Calculated properties

Q: What does transition-state theory on HSE06-D3(BJ)//r2SCAN+rVV10 with a ωB97M-V cluster correction give for the etch step (*Ge)2(*GeH)Si(OH) + H2O(g) → (*Ge)2Si(OH)2 + *GeH2 (H2O breaking the Si-Ge dimer bond) on (100)-oriented Si0.5Ge0.5 with every surface dimer passivated as Si–OH and Ge–H, on alternate sides of the dimer row (1.22 nm² slab cell, reaction at the Si with starting bonds of 1.66 Å to O and 2.39, 2.39 and 2.46 Å to Ge, of which the 2.46 Å one is cleaved) (remark: r2SCAN+rVV10 missed its lab check on barriers; one random arrangement of the alloy)?
A: The log10 of the rate of crossing the barrier in s⁻¹ (from the gas at 1 Torr, per free site, 25 °C) is -11.8, the log10 of the rate of crossing the barrier in s⁻¹ (from the gas at 1 Torr, per free site, 250 °C) is -5.8, the log10 of the rate of crossing the barrier in s⁻¹ (from the gas at 1 Torr, per free site, 600 °C) is -2.5, the log10 of the rate constant of crossing the barrier in s⁻¹ (from the adsorbed state, 25 °C) is -9.2, the log10 of the rate constant of crossing the barrier in s⁻¹ (from the adsorbed state, 250 °C) is 0.1 and the log10 of the rate constant of crossing the barrier in s⁻¹ (from the adsorbed state, 600 °C) is 5.1.

Q: What does harmonic transition-state theory on optB88-vdW//rev-vdW-DF2 give for the reaction CCCHCHCO* → CCHCHCC* + O* on Rh(100) (remark: the same calculation in rev-vdW-DF2 missed its lab check on barriers)?
A: The log10 of the forward rate constant in s⁻¹ (200 °C) is 1.2, the log10 of the forward rate constant in s⁻¹ (300 °C) is 3.3, the log10 of the forward rate constant in s⁻¹ (400 °C) is 4.7 and the log10 of the backward rate constant in s⁻¹ (300 °C, per site at unit coverages) is 5.3.

Q: What does r2SCAN+rVV10 give for a PtSSe-on-PtS2 heterobilayer at a fractional upper-layer shift of 5/12 of the long unit-cell diagonal from the AbC CbA registry, PtSSe ordered Se-Pt-S bottom to top (in-plane positions lettered from the bottom up, anions as capitals, layers strained to match, AbC AcB corresponds to 1/3) (remark: not checked against measurements)?
A: The energy relative to AbC AcB stacking is 14.42 meV per unit cell, the interlayer spacing between the facing atomic planes is 3.058 Å and the electrostatic potential step (vacuum above minus below) is -521.8 mV.

Task: estimate the HISS result for the C-vacancy pair (CO–VO) in alpha-Al2O3 (total magnetic moment 1 μB for q = +1 and 0 μB for q = 0, metastable configuration at q = +1) (remark: such barriers missed their lab check, and real ones can be far lower).
Answer: Marcus capture barrier (electron capture at charge +1) 2.11 eV, classical capture barrier from the configuration-coordinate curves (hole capture at charge 0) 2.11 eV and Marcus capture barrier (hole capture at charge 0) 2.15 eV

Task: estimate the rev-vdW-DF2 result for atomic H adsorbed on Al-terminated γ-TiAl(110) precovered with 6.6 H per nm² (1.37 nm² cell) (remark: the layer has a lower arrangement that the search missed).
Answer: shortest bond from adsorbate H to surface Al 1.84 Å and shortest bond from adsorbate H to surface Ti 1.92 Å

Task: estimate the HSE06 on r2SCAN geometries result for a Zn atom (with a share of the trapped electrons; neighbours O at 1.96, 1.97 and 2.18 Å; nearest metal Zn at 2.51 Å; 1.55 Å from the defect) at an O vacancy with one H 2.1 Å away (charge -1; as H on metal; the missing O was bonded to 1 In and 3 Zn; the metals nearest to the vacant site are Zn at 1.6 Å, Zn at 1.9 Å, In at 2.0 Å, Zn at 2.7 Å and Zn at 3.3 Å) in In-Ga-Zn oxide (amorphous, 3:1:1 metal atomic ratio) (remark: such values missed their lab check; a learned potential made the glass; it may ionize in a larger cell; metals trap two of the electrons, and in HSE06 such forms are almost never as stable as charge +1).
Answer: quadrupole coupling C_Q of ⁶⁷Zn 20.2 MHz and field-gradient asymmetry η 0.15

Task: estimate the ωB97M-V//r2SCAN+rVV10 result for SiH2Cl2 adsorbed on Si(100)-(2×1), with one Br on each dimer atom (coverage 0.85 per nm², intact) (remark: not checked against measurements).
Answer: adsorption energy (negative if bound) -0.31 eV

Task: estimate the rev-vdW-DF2 result for the band of the N-H stretch of hydrogen-bonded NH bonded to two Si (one mode per cell) at the reacting site before the step O-H* + Hf(NMe2)4 → O-Hf(NMe2)3* + HNMe2 on β-Si3N4(0001) with 6.0 OH and 6.0 NH per nm² (1.5 nm² cell) (remark: such values missed their lab check in r2SCAN+rVV10).
Answer: harmonic wavenumber 3279 cm-1

Task: estimate the LAK with a full core hole on r2SCAN geometries result for an O atom (neighbours Zn at 1.81 Å (which has 3 O), Ga at 1.86 Å (4 O), Zn at 1.99 Å (4 O); 2.44 Å from the defect) at an O vacancy (charge +2; the missing O was bonded to 1 Ga and 3 Zn; nearest metals Ga at 2.1 Å, Zn at 2.4 Å, Zn at 2.4 Å, Zn at 2.6 Å and Zn at 3.3 Å) in Ga-Zn-O in the amorphous phase (Ga:Zn at. ratio 1:2) (broadening width 1 eV, energies corrected to reproduce the experimental peak in ZnO) (remark: not checked against measurements; a learned potential made the glass; includes a lasting rearrangement of the glass).
Answer: peak cross-section of the O K-edge absorption (1st of 3 peaks) 0.98 Mb, peak cross-section of the O K-edge absorption (2nd of 3 peaks) 0.40 Mb and peak cross-section of the O K-edge absorption (3rd of 3 peaks) 0.33 Mb

Q: What does ωB97M-V/C-PCM//B3LYP-D4 give for the reaction H3PO4 + Ge(OH)2(GeH3)(OGeH3) → P(O)(OH)2(OGe(OH)2(GeH3)) + GeH3(OH) in aqueous solution (pure water as a continuum only, non-dissociated solutes at 1 mol/L) (remark: checked against only a few measurements)?
A: The Gibbs energy of reaction at 25 °C is -7.2 kJ/mol.

Q: What does TASK on r2SCAN geometries give for InAs (space group F-43m) doped with Sn to 1.1×10²¹ cm⁻³ (6.25% substitution of As) (neutral dopants in a periodic supercell, lattice constants fixed at the undoped r2SCAN+rVV10 values, without SOC) (remark: not checked against measurements)?
A: The dopant scattering potential for holes (rms matrix element times cell volume, between states 0.73 Å⁻¹ apart and 0.26 eV from the band edge) is 210 eV Å³.

Task: estimate the optB88-vdW//rev-vdW-DF2 result for a SiH3 surface species on the mixed Co–Si termination of CoSi(100) with cyclopentadienyl (Cp) preadsorbed at an areal density of 1.9 nm⁻² (slab cell with a surface area of 1.56 nm²) (remark: the same calculation in rev-vdW-DF2 missed its lab check on clean surfaces; the clean surface's cell may differ in width).
Answer: change in adsorption energy from the clean surface (positive if weaker) -0.10 eV

Task: estimate the DFT-r2SCAN result for a Zn atom (bonded to 3 O; to 4 O without the defect; 2.73 Å from the defect) at an O vacancy holding one H (charge -1; as H on metal; the missing O was bonded to 1 Ga and 3 Zn; nearest metals Ga at 1.6 Å, Zn at 1.8 Å, Zn at 2.1 Å, Zn at 2.7 Å and Ga at 3.2 Å) in Ga-Zn-O in the amorphous phase (Ga:Zn at. ratio 1:5) (remark: not checked against measurements; a learned potential made the glass; metals trap two of the electrons, and in HSE06 such forms are almost never as stable as charge +1; without the cell's charged background, about 0.2 eV higher per unit of positive charge; with the core hole its sign may differ).
Answer: initial-state Zn 1s binding-energy shift (relative to its element's mean in the defect-free film) 0.67 eV and initial-state Zn 1s binding-energy shift (relative to the same atom without the defect) 0.37 eV

Q: What does rev-vdW-DF2 give for the reaction TiCpCl3(g) + 3 SiH3Cl(g) → TiSi2(s) + CpH(g) + SiCl2(g) + 2 H2(g) + 4 HCl(g) (remark: this method missed its lab check, putting depositions too far uphill)?
A: The electronic reaction energy is 4.85 eV, the reaction free energy with each gas at 1 bar (200 °C) is 2.35 eV, the reaction free energy with each gas at 1 bar (300 °C) is 1.87 eV and the reaction free energy with each gas at 1 bar (400 °C) is 1.38 eV.

Task: estimate the result of a mean-field microkinetic model on optB88-vdW//rev-vdW-DF2 (worse than guessing on published processes) for thermal ALD of Ni2Al3 on Al-terminated Ni2Al3(10-11) from Ni(dmap)2, then AlH3(N(CH3)3) (doses: 10 Pa for 2 s then 100 Pa for 10 s, with 5 s purges, dmap: 1-dimethylamino-2-propoxide) (remark: this model missed its lab check; growth from the precursor alone may be false; the precursor already loosens a ligand as it lands; the model has no sink for the precursor's carbon, so any that stays limits growth; saturation is unsure, as dense layers rebuild the surface; the cycles deposit an excess of the co-reactant's metal, off the film's composition, with solid Al2O3 favoured; the co-reactant alone keeps depositing its own metal; not yet steady).
Answer: net Al growth per cycle (300 °C) 9.8e+06 atoms/nm² and net Ni growth per cycle (300 °C) 3.2 atoms/nm²

Task: estimate the r2SCAN-D4/SMD//B3LYP-D4 with 12 explicit outer waters result for the substitution of C3H3N2⁻ for H2O in aqueous [Co(H2O)6]³⁺ to form [Co(C3H4N2)(OH)(H2O)4]²⁺ (ligand, in any protonation state: imidazole) (remark: the same calculation in ωB97M-V/SMD missed its lab check; the method's mean absolute error on like measurements is 2.9 log units).
Answer: log10 of the binding constant at 25 °C 23.0